r2SCAN+rVV10 with HSE06 band edges run on R-3m CuAlO2(01-12) on Pbam PbZrO3(001) finished: valence band offset of CuAlO2 with respect to PbZrO3 = 1.47 eV, conduction band offset of CuAlO2 with respect to PbZrO3 = 1.44 eV
r2SCAN+rVV10 with HSE06 band edges run on film of tetragonal MgSiAs2 (001) on tetragonal InGaP2 (001) [zincblende (100)], lattice match 3 (remark: not checked against measurements) finished: valence band offset of MgSiAs2 with respect to InGaP2 = 0.09 eV, conduction band offset of MgSiAs2 with respect to InGaP2 = 0.06 eV
r2SCAN+rVV10 with dielectric-dependent hybrid r2SCAN band edges run on film of tetragonal CdSnAs2 (100) on cubic CdSe (100), lattice match 3 (remark: not checked against measurements) finished: valence band offset of CdSnAs2 with respect to CdSe = 0.84 eV, conduction band offset of CdSnAs2 with respect to CdSe = -0.73 eV
r2SCAN+rVV10 with dielectric-dependent hybrid r2SCAN band edges run on film of tetragonal MgGeAs2 (001) on cubic Ge (100), lattice match 3 (remark: this method missed its lab check) finished: valence band offset of MgGeAs2 with respect to Ge = -0.59 eV, conduction band offset of MgGeAs2 with respect to Ge = 0.48 eV
r2SCAN+rVV10 with HSE06 band edges run on film of tetragonal PrSF (001) on tetragonal LaOF (001) (remark: 4f levels left out) finished: valence band offset of PrSF with respect to LaOF = 1.07 eV, conduction band offset of PrSF with respect to LaOF = -3.25 eV
r2SCAN+rVV10 with HSE06 band edges run on film of rhombohedral SrCN2 (01-12) on orthorhombic YCrO3 (001) finished: valence band offset of SrCN2 with respect to YCrO3 = -0.19 eV, conduction band offset of SrCN2 with respect to YCrO3 = -0.21 eV
r2SCAN+rVV10 with HSE06 band edges run on film of cubic RbBr (110) on cubic InAs (110) finished: valence band offset of RbBr with respect to InAs = -2.30 eV, conduction band offset of RbBr with respect to InAs = 2.77 eV
r2SCAN+rVV10 run on F-43m AlAs(110) on I-42d CuGaSe2(110), fit 3 (remark: this method missed its lab check) finished: valence band offset of AlAs with respect to CuGaSe2 = -0.41 eV, conduction band offset of AlAs with respect to CuGaSe2 = 0.69 eV